KCrSnSe4 [Pm] by r2SCAN+rVV10 → shortest Cr–Se distance 2.56 Å, shortest Sn–Se distance 2.67 Å, shortest K–Se distance 3.26 Å
monoclinic CeRb2Te4U [P2/m] by r2SCAN+rVV10 → shortest U–Te distance 3.19 Å, shortest Ce–Te distance 3.21 Å, shortest Rb–Te distance 3.63 Å